Simulation summary

| Compound | Symmetry | Case | Method | Remark | ΔH_f [eV per atom] |
|---|---|---|---|---|---|
| HfZr2TiN4 (hafnium zirconium titanium nitride) | Imma | Imma order with 62% unlike pairs | r²SCAN | doubtful: it includes the strain energy of another functional's geometry | -1.96 |